Measurements on K3Fe(CN)6 (phase not stated) find a Curie-Weiss temperature of -57 K. We ran r2SCAN meta-GGA on monoclinic K3Fe(CN)6 (P21/c) and found that its asymptotic Curie temperature is 0.18 K.
When Na3Cd2RuO6 (C2/m) is calculated with r2SCAN meta-GGA, the asymptotic Curie temperature is -196 K.